Hf1 N1 O13 Sc3 Si4 (P2/m, #10) by r2SCAN meta-GGA -> crystallographic density Dx 4.21 g cm⁻³, cohesive energy Ec 6.85 eV/atom
Mg1 Mn1 Pd1 (P4/mmm, #123) by r2SCAN meta-GGA -> crystallographic density Dx 6.30 g cm⁻³, energy above the convex hull of competing phases 52 meV per atom, cohesive energy Ec 3.44 eV/atom, total DOS at the Fermi energy 0.45 per eV per atom
Na2PdS2 (Cmc21) by DFT (PBEsol) -> crystallographic density Dx 3.64 g cm⁻³, energy above the convex hull of competing phases -26 meV per atom
Li1 Pd1 Sb1 (P6_3/mmc, #194) by r2SCAN meta-GGA -> crystallographic density Dx 7.31 g cm⁻³, energy above the convex hull of competing phases 29 meV per atom, cohesive energy Ec 3.32 eV/atom, total DOS at the Fermi energy 0.34 per eV per atom
Cu9Sc5Se12 (P2) by r²SCAN+rVV10 -> crystallographic density Dx 5.78 g cm⁻³, energy above the convex hull of competing phases 29 meV per atom, cohesive energy Ec 4.49 eV/atom
Cu3 I1 K2 O2 (R-3m, #166) by r2SCAN meta-GGA -> crystallographic density Dx 3.58 g cm⁻³, energy above the convex hull of competing phases 30 meV per atom, cohesive energy Ec 3.54 eV/atom
K3LiCuSiAs3 (P-6) by r²SCAN+rVV10 -> crystallographic density Dx 3.22 g cm⁻³, energy above the convex hull of competing phases 35 meV per atom, cohesive energy Ec 3.03 eV/atom
Ti5C4H (C2/m, #12) by r2SCAN meta-GGA -> crystallographic density Dx 4.71 g cm⁻³, energy above the convex hull of competing phases 11 meV per atom, cohesive energy Ec 6.57 eV/atom, total DOS at the Fermi energy 0.28 per eV per atom
Ga12 K4 P10 Zn1 (I-43m, #217) by r2SCAN meta-GGA -> crystallographic density Dx 4.09 g cm⁻³, energy above the convex hull of competing phases 17 meV per atom, cohesive energy Ec 3.18 eV/atom
C2 Cu1 Pa1 (P4/nmm, #129) by r2SCAN meta-GGA -> crystallographic density Dx 11.11 g cm⁻³, cohesive energy Ec 6.56 eV/atom, total DOS at the Fermi energy 0.292 per eV per atom
F4 Tb1 Tl1 (P3m1, #156) by r2SCAN meta-GGA -> crystallographic density Dx 7.12 g cm⁻³, energy above the convex hull of competing phases 54 meV per atom
Co4 Nb1 O7 Tl1 (P6_3mc, #186) by r²SCAN+U -> crystallographic density Dx 6.50 g cm⁻³
Ca1 Te2 Y1 (P4/nmm, #129) by r2SCAN meta-GGA -> crystallographic density Dx 5.22 g cm⁻³, energy above the convex hull of competing phases 22 meV per atom, cohesive energy Ec 4.40 eV/atom, total DOS at the Fermi energy 0.31 per eV per atom
Ba1 Ca2 O6 W1 (R3, #146) by r²SCAN+U -> crystallographic density Dx 5.80 g cm⁻³, energy above the convex hull of competing phases 42 meV per atom
Be1 Cs4 Sn2 Te8 Zn1 (P4_2/nnm, #134) by r²SCAN+rVV10 -> crystallographic density Dx 5.22 g cm⁻³, energy above the convex hull of competing phases 19 meV per atom, cohesive energy Ec 3.00 eV/atom
Au4 Mg1 Zn3 (R-3m, #166) by r2SCAN meta-GGA -> crystallographic density Dx 13.06 g cm⁻³, energy above the convex hull of competing phases 6 meV per atom, cohesive energy Ec 2.78 eV/atom, total DOS at the Fermi energy 0.23 per eV per atom